Simulation summary

With HSE06 ΔSCF on r2SCAN+rVV10 geometries, we obtain for a C atom (in C5H7O2; bonded to 3 H and C; one of 2 alike) of reacted acetylacetone (enol) (split into C5H7O2 (on Hf) and H (on O)) on hydroxylated monoclinic HfO2(-111), with 2.3 terminal OH and 2.3 bridging OH per nm² (coverage 0.76 per nm²) (remark: not checked against measurements; other products may be lower) a C 1s binding energy shift referenced to gas-phase 2,4-pentanedione (C bonded to 3 H and C), mean over 2 such atoms of -0.67 eV.
With r2SCAN-D4//rev-vdW-DF2, we obtain for the sublimation 1/2 Zr2(C7H17N2O)2(OEt)6(s) → ZrC13H32N2O4(g) (C7H17N2O has SMILES CN(C)CC([O-])CN(C)C) (molecular crystal, space group P-1, 2 formula units per primitive cell, hypothetical packing copied from the Ti analogue, an ordered model of a disordered crystal) (remark: the same calculation in rev-vdW-DF2 missed its lab check on differences between like compounds) a magnitude of the static lattice energy (vibrations neglected) of 162.6 kJ/mol and an estimated sublimation enthalpy ΔH_sub at 298 K (static ΔE_sub − 2RT) of 157.7 kJ/mol.
With r2SCAN + T-matrix and Boltzmann transport, we obtain for a substitutional chromium impurity at the zinc site in wurtzite ZnO (charge +2, 2 unpaired electrons, no free-carrier scattering, 1e20 defects/cm³, averaged over directions) (remark: this method missed its lab check on dopants that give free carriers; the defect's scattering is probably a little low; leaves out scattering by the defect's spin or reorientation) a 200 K lattice thermal conductivity of 56.1 W/m-K, a 400 K lattice thermal conductivity of 26.8 W/m-K and a 600 K lattice thermal conductivity of 17.1 W/m-K.
With PBEsol ΔSCF on r2SCAN+rVV10 geometries, we obtain for a Ga atom (in C2H5Ga; bonded to C, and to 3 O of the surface) of the adsorbed product of the step O-H* + O-GaEt2* → (O)2GaEt* + C2H6 (earlier: GaEt3 binds at O-H and loses Et as C2H6) on hydroxylated α-Al2O3(0001), with 15.3 bridging OH per nm² (coverage 0.73 per nm²) (remark: not checked against measurements; the product may have lower forms) a Ga 2p3/2 chemical shift relative to Ga bonded to 3 C in gaseous triethylgallium of -1.80 eV.
Calculations on an Al vacancy near the SiO2/polar-Al0.25Ga0.75N interfaces (5.9 Å into the Al0.25Ga0.75N from interface 1, the metal face, (0001), of Al0.25Ga0.75N against SiO2, at a site bonded to 4 N, Fermi level at the VBM of Al0.25Ga0.75N, against fcc Al) with HSE06 (remark: one site in one model; a broken-symmetry spin state; a hybrid's energy for a metal is a doubtful reference; not checked against measurements) yield a formation energy for a defect charge of +1 of 8.76 eV and a formation energy for a defect charge of 0 of 9.31 eV.
Calculations on the reaction MoO2Cl2 → MoO2Cl* + Cl* (dissociative adsorption) on bare cubic TaN(100), distorted (1.54 nm² cell) with r2SCAN+rVV10 (remark: not checked against measurements; its electronic state is in doubt; other bonds change too; the ideal slab's distortion is peculiar to this cell) yield a pre-reaction adsorption energy, negative when bound of -6.76 eV and a reaction energy from separated reactants to product of -5.74 eV.
Calculations on a neutral As atom on Ge's site in chlorine-covered germanium (110) surface (1.36 nm² cell) with RPBE//r2SCAN+rVV10 (remark: r2SCAN+rVV10 missed its lab check; includes the strain of a crowded layer) yield a segregation energy from the 6th layer to the outermost layer, negative when segregation is favoured of -0.20 eV, a ΔE_seg from layer 6 to layer 2, negative when the atom prefers layer 2 of -0.15 eV, a segregation energy to the 4th atomic layer from the 6th (negative = energetically favored) of -0.08 eV and a sixth-to-top-layer segregation energy, site Cl evolved as ½ Cl2 (negative = favourable) of -0.55 eV.
With r²SCAN, we obtain for an In atom (neighbours O at 2.05, 2.09, 2.10, 2.14 and 2.40 Å; nearest metal Zn at 2.95 Å; 3.5 Å from the defect) at interstitial H (charge +1; as a hydroxyl; nearest metals Zn at 2.4 Å, In at 2.6 Å, In at 2.8 Å, In at 2.8 Å and In at 3.4 Å) in amorphous In-Zn mixed oxide with a molar In-to-Zn ratio of 2:1 (remark: not checked against measurements; a learned potential made the glass; includes a lasting rearrangement of the glass; without the cell's charged background, about 0.2 eV higher per unit of positive charge; with the core hole its sign may differ) an initial-state ΔBE(In 1s) vs. the In mean in the defect-free film of 0.18 eV and an initial-state In 1s core-level binding energy shift relative to the same atom in the defect-free structure of 0.34 eV.
With r2SCAN+rVV10//rev-vdW-DF2, we obtain for Cl–H bond scission of HCl* to Cl* + H* over the Si/Ti termination of Ti5Si3(0001) (remark: the same calculation in rev-vdW-DF2 missed its lab check; run without spin, with rev-vdW-DF2's change with spin added; the program warned about an electronic state; the saddle is mainly another motion than the bond's breaking) an E_TS − E_IS, with the adsorbed reactant as initial state of 0.01 eV and an E_TS relative to the gas-phase reactant of -0.52 eV.
Calculations on the complex formed by a substitutional oxygen impurity at the nitrogen site and a vacancy on the gallium sublattice in wurtzite GaN (net spin 2 μB at charge 0 and 1 μB at charge -1) with r2SCAN + one-dimensional multiphonon theory with HSE06 coupling (remark: the spin is unsure; from an extrapolated curve; other routes probably dominate; such values missed their lab check badly, and real capture can be far faster) yield a direct MPE electron capture cross section at 300 K (initial charge 0) of 7.7e-24 cm².
Calculations on a C atom (bonded to 3 H and C) of intact adsorbed BuSH on monoclinic ZrO2(-111) hydroxylated to 4.5 bridged OH groups/nm² (coverage 0.75 per nm²) with PBEsol ΔSCF on r2SCAN+rVV10 geometries (remark: its lab check passed, but had no case like this; at best metastable, as a reacted form is lower; a bond of the surface opens) yield a C 1s BE (vs. E_vac of the adsorbate-free surface, one-point calibration to experiment) of 289.49 eV.
With r²SCAN, we obtain for an H atom (neighbours Ga at 1.60 Å (which has 4 O); nearest O at 2.52 and 2.60 Å) at interstitial H (charge -1; as H on metal; nearest metals Ga at 1.6 Å, Ga at 2.3 Å, Ga at 3.0 Å, Ga at 3.1 Å and Ga at 3.2 Å) in Ga2O3 in the amorphous phase (remark: such values missed their lab check, which had only other elements; a learned potential made the glass; usually not the lowest form at this charge) a ²H quadrupolar coupling constant (C_Q) of 0.071 MHz and an EFG asymmetry parameter η of 0.09.
With G0W0@ωB97X-D3(BJ)//ωB97X-D3(BJ), we obtain for gaseous Ga(EtCp)Me2 (name: (ethylcyclopentadienyl)dimethylgallium) (remark: not checked against measurements) a binding energy of occupied level 20, counted from the highest, with levels of like energy grouped of 25.3 eV, a binding energy of occupied level 21, counted from the highest, with levels of like energy grouped of 25.3 eV and a binding energy of occupied level 22, counted from the highest, with levels of like energy grouped of 26.6 eV.
Calculations on the reaction Si-Si + NH3 → Si-NH2 + H-Si of one molecule with one Si-Si bond in silicon-rich hydrogenated amorphous silicon nitride (SiN:H) with 13% H (modelled as Si52N56H16) (at one 2.43 Å bond picked for a low transition state, with the attacked Si bonded to 3 N and 1 Si, and the leaving Si to 1 H, 2 N and 1 Si at angles of 106°, 110° and 117° to the bond, with the molecule beside it, before it reacts) with r2SCAN+rVV10 (remark: the glass is a bond-switching model) yield a q_Bader(attacked Si) of 2.23 e, a Bader effective charge of the departing Si atom of 2.25 e, an AIM charge on the nitrogen atom from the reactant molecule of -1.27 e and a net Bader charge on the transferring H of 0.42 e.
With r2SCAN+rVV10, we obtain for Sr-doped, O-deficient Pca2_1 ZrO2 with Sr on 3.12% of cation sites and O vacancies on 1.56% (charge-compensating) plus 1.56% (uncompensated) of the O sites (stress-free, one quasi-random Zr31SrO62 cell, single domain, axis 1 the long one and 3 along the polarization as counted from fluorite) (remark: not checked against measurements) a stiffness tensor element c11 of 354 GPa, a stiffness tensor element c22 of 355 GPa, a stiffness tensor element c33 of 349 GPa, a stiffness tensor element c23 of 117 GPa, a stiffness tensor element c13 of 110 GPa and a stiffness tensor element c12 of 140 GPa.
With B2GP-PLYP-D3(BJ)//ωB97X-D3(BJ), we obtain for gaseous VCl3(NHtBu)⁺ (singlet, cation of: (tert-butylamido)trichlorovanadium) (remark: the ion is at best metastable) a singlet–triplet electronic energy gap (E_T − E_S) of 1.61 eV.
With r²SCAN, we obtain for substitutional Si–V_Al pair diffusion along the Σ3 (111)[1-10] symmetric tilt grain boundary in CsCl-type RhAl (remark: not checked against measurements) an E_segr vs the same defect in bulk RhAl (<0 = bound) of -1.20 eV.
With LDA, we obtain for polar orthorhombic (Pca21) ZrO2 with Sr on 6.25% of the cation sites and compensating vacancies on 3.12% of the O sites ((001) film at -2% biaxial strain, one quasi-random Zr30Sr2O62 cell, lowest unconstrained path found for polarization reversal in 32 formula units) (remark: not checked against measurements; the path passes a structure below both polar states) an energy barrier for polarization reversal of 11.9 meV per formula unit.
With r2SCAN with semicore states, we obtain for an In atom (bonded to 5 O at 2.05 to 2.41 Å) in amorphous In-Ga-Zn-O (In:Ga:Zn = 3:1:1) (defect-free, quenched sample 8) (remark: such values missed their lab check, which had only other elements; a learned potential made the glass) a ¹¹⁵In quadrupolar coupling constant C_Q of 137 MHz.
Calculations on the recoil ejection of IrO from the surface of Ir(111), with a quarter layer of O in fcc hollows (2×2) (kick along the outward normal to the group IrO as a whole with ligands that it shared with its neighbours, which has 9 Ir-Ir and 2 O-Ir bonds to the surface and whose Ir lies 1.22 Å below the highest atom, 1.02 nm² cell at 0 K, one trajectory after a recoil of 9.908 eV) with r2SCAN molecular dynamics yield an IrO height at 202.57 fs relative to its initial position of 3.51 Å and an IrO height at 258.25 fs relative to its initial position of 4.00 Å.
Calculations on the reaction S-S + CH3OH → S-OCH3 + H-S of one molecule with one S-S bond in amorphous GeS2 (at one 2.06 Å bond picked for a low transition state, with the attacked S bonded to 1 S and 1 Ge, and the leaving S to 1 S and 1 Ge at an angle of 100° to the bond, before the molecule comes) with r2SCAN+rVV10 (remark: a learned potential made the glass) yield a q_Bader(attacked S) of -0.32 e and a Bader effective charge of the departing S atom of -0.31 e.
Calculations on sulfur hopping between interstitial positions in ZrSi2 (Cmcm, No. 63) (at rest S takes a site of Si and pushes that atom out, at the highest saddle for diffusion within the (010) plane, S next to 4 Si and 3 Zr, host Si displaced off the lattice sites) with r²SCAN yield a S LVM energy (lowest of 3 modes, fixed host) of 16 meV, an energy quantum of the second-highest of the three localised sulfur vibrations with the host held fixed of 26 meV and an energy of the highest of the three local vibrational modes of S in a frozen host lattice of 28 meV.
With CCSD(T) with a fixed core hole on r2SCAN+rVV10 geometries, we obtain for a C atom (bonded to 3 H and S; one of 2 alike) of gaseous dimethyl disulfide (Me2S2) (isolated molecule) a carbon 1s core-electron binding energy shift (ΔCEBE) from C bonded to 4 H in gaseous CH4 of 0.26 eV.
With HSE06, we obtain for a substitutional iron impurity at the zirconium site in Pb2ZrTiO6 (R3m, No. 160) a nearest-neighbour distance d_NN of Fe (neighbour: O), charge +1 of 1.74 Å, a Fe displacement from the ideal lattice site, charge state +1 of 0.21 Å, a nearest-neighbour distance d_NN of Fe (neighbour: O), charge -1 of 1.90 Å, a Fe displacement from the ideal lattice site, charge state -1 of 0.16 Å, a nearest-neighbour distance d_NN of Fe (neighbour: O), charge -2 of 1.99 Å and a Fe displacement from the ideal lattice site, charge state -2 of 0.10 Å.